Calculated properties

## FrIrF6 in R-3
BEEF-vdW results
total magnetic moment per atom: 0.25 μB/atom

## Mn2As in P4/nmm
TASK results
total magnetic moment per atom: 2.73 μB/atom

## Gd3 K1 Na2 S6 in C2/m, no. 12
v2-sregTM results
total magnetic moment per atom: 1.75 μB/atom

## Ba1 Fe1 O1 S1 in P2_1/m, no. 11
r2SCAN+rVV10 results
total magnetic moment per atom: 0.00 μB/atom

## FeMn2CoAl2 in I4/mmm
HSEsol results
total magnetic moment per atom: 2.02 μB/atom

## L10 manganese aluminum
rSCAN results
total magnetic moment per atom: 1.32 μB/atom

## BaLaV2O5 in P4/mmm
PBEsol+U results
total magnetic moment per atom: 0.53 μB/atom

## Mn3V2O8 in P-1
r2SCAN+rVV10 results
total magnetic moment per atom: 1.15 μB/atom

## Cu2 Ni1 O4 Si1 in P2/m, no. 10
LAK results
total magnetic moment per atom: 0.25 μB/atom

## Ni1 Ru1 in Pm-3m, no. 221, constrained to the NiMn lattice
PBEsol results
total magnetic moment per atom: 0.00 μB/atom

## Al1 Au1 Ni2 in P4/mmm, no. 123, constrained to the Ni2AuGa lattice
PBEsol results
total magnetic moment per atom: 0.00 μB/atom

## Cs1 F6 Fe1 in R-3m, no. 166
WC results
total magnetic moment per atom: 0.38 μB/atom

## LaPdMnGe2 in I-4m2, +2% biaxial strain in the (110) plane, other dimensions held
GAM results
total magnetic moment per atom: 0.85 μB/atom

## Fe3 Pt6 Sc1 Zr2 in C2/m, no. 12
r²SCAN results
total magnetic moment per atom: 0.57 μB/atom

## Ba3 Ir1 O6 in C2/m, no. 12
HSE06 results
remark: not the ground state
total magnetic moment per atom: 0.30 μB/atom

## Mn1 N1 Ni2 Sn1 in P4/mmm, no. 123
WC results
total magnetic moment per atom: 0.48 μB/atom